Simulation summary

- wurtzite ZnO (P63mc), Co on Zn's site, charge +1, spin 2, about Cs symmetry, nucleus: Zn with 4 O at 1.96 to 2.03 Å, 3.23 Å from the atom with the most spin, mean of 2 alike: HSE CQ(⁶⁷Zn) 9.84 MHz, asymmetry parameter of the electric-field-gradient (EFG) tensor 0.18, spin density integrated over the atom's Voronoi cell 0.004 electrons, l = 1 component of the spin population in the atom's PAW sphere 0.001 electrons, d-projected spin magnetization within the atom's PAW sphere 0.003 electrons
- IGZO (P2/m), pair made of Ga on the Zn site and a N substitutional on O (GaZn–NO), Ga and Zn ordered in rows, charge +1, spin 1/2, on the O site with 2 Ga and 2 Zn at a mean 2.03 Å, about Cs symmetry, nucleus: Zn with 4 O at 1.93 to 2.02 Å, 2.55 Å from the atom with the most spin: PBEsol on HSE06 geometries CQ(⁶⁷Zn) 8.49 MHz, spin density integrated over the atom's Voronoi cell 0.027 electrons